Simulation summary

When an extra Ge atom in amorphous sp²-bonded BN (mean over cells' lowest sites) is calculated with r²SCAN (remark: not checked against measurements; the glass is a bond-switching model; the guest binds to a flaw of the glass in some cells), the transition level (0/2+) above E_v is 0.58 eV.
When AlH(CH3) adsorbed on Al-terminated θ-CuAl2(001) precovered with 3.8 (Cp) per nm² (in-plane cell area 1.83 nm²) is calculated with rev-vdW-DF2 (remark: this method missed its lab check on clean surfaces; the surface itself rearranges; an adsorbed state may be short-lived; the search may have missed a lower arrangement of the layer), the formation energy with respect to solid Al and gas-phase CH4 is 1.13 eV.
We ran transition-state theory on PBEsol on isolated Hf(ads) at step B (triangular microfacet) of Zn(0001) (remark: the same calculation in r2SCAN+rVV10 missed its lab check on barriers; probably depends on the cell's size; the prefactor is assumed, and may be tenfold off) and found that its terrace hopping rate per path at 25 °C is 0.0022 s⁻¹, its terrace hopping rate per path at 100 °C is 3.5 s⁻¹, its terrace hopping rate per path at 250 °C is 17000 s⁻¹ and its terrace hopping rate per path at 400 °C is 2e+06 s⁻¹.
We ran r²SCAN on an O atom (bonded to 1 In and 2 Ga; 2.58 Å from the defect) at an O vacancy with one H 2.3 Å away (charge -1; as H on metal; the missing O was bonded to 1 In and 3 Ga; the metals nearest to the vacant site are Ga at 1.6 Å, Ga at 1.7 Å, Ga at 2.3 Å, In at 2.7 Å and Ga at 3.3 Å) in non-crystalline In-Ga oxide of metal composition In:Ga = 1:2 (remark: not checked against measurements; a learned potential made the glass; metals trap two of the electrons, and in HSE06 such forms are almost never as stable as charge +1; without the cell's charged background, about 0.2 eV higher per unit of positive charge; with the core hole its sign may differ) and found that its initial-state contribution to the O 1s binding energy shift from the average over O atoms in the defect-free film is -0.10 eV and its change in the atom's initial-state O 1s binding energy on introducing the defect is -0.16 eV.
We ran DD-PBE0 on interstitial H in amorphous Sn-Zn oxide (Sn:Zn = 1:1) (Fermi level at the conduction band minimum, against ½H2) (remark: a learned potential made the glass; not checked against measurements) and found that its standard deviation across samples of the minimum formation energy over all sites, charge +1 is 0.10 eV and its standard deviation among samples of the energy of formation at the energetically most favourable site for charge -1, considering only hydridic H at charge -1 is 0.17 eV.
When the gas-phase ligand exchange NiH(tmeda)Cl + BH3 → NiH2(tmeda) + BH2Cl (tmeda: tetramethylethylenediamine) is calculated with PW6B95-D3(BJ)//ωB97X-D3(BJ) (remark: not checked against measurements; a ground state's spin is unsure), the enthalpy of the transition state at 298 K relative to the separated reactants for step 1 of 2 on the triplet pathway is -6.3 kJ mol⁻¹.
We ran ωB97X-D3(BJ) on the transition structure for gas-phase ligand exchange, Pt(CH3)2(CO)2 + SiH3N(CH3)2 → Pt(N(CH3)2)(CH3)(CO)2 + SiH3CH3 (reaction path with 2S+1 = 1) and found that its r_Pt–C (breaking bond) is 2.48 Å, its MBO(Pt–C) for the breaking bond is 0.35, its r_Si–N (breaking bond) is 1.85 Å, its MBO(Si–N) for the breaking bond is 0.71, its r(Pt–N) for the bond being formed is 2.18 Å and its Mayer bond order of the forming Pt-N bond is 0.32.
We ran r2SCAN ΔSCF on r2SCAN+rVV10 geometries on a C atom (bonded to 3 H and N; one of 2 alike) of intact adsorbed SiMe3(NMe2) on clean m-HfO2(001) (adsorbed at a surface density of 0.95 × 10¹⁴ per cm²) (remark: its lab check passed, but had no case like this; the surface is metastable, as it has a lower form; a bond of the surface opens) and found that its C 1s core ionization energy (relative to the vacuum level of the surface with no adsorbate, calibrated using one experimental peak) is 291.43 eV.